Calculated properties

orthorhombic Li4Mg2SiSn (Cmm2); r2SCAN (remark: doubtful: it includes the strain energy of another functional's geometry); formation energy per atom -0.34 eV atom⁻¹
Ge2BiGaTe5 (P3m1); rev-vdW-DF2; formation energy per atom -0.14 eV atom⁻¹